r2SCAN run on orthorhombic CsAgPd₂F₆ (Pmn2₁) finished: formation energy per atom = -1.69 eV/atom
PBE run on orthorhombic Y₂B₃C₅ (Amm2) finished: formation energy per atom = -0.26 eV/atom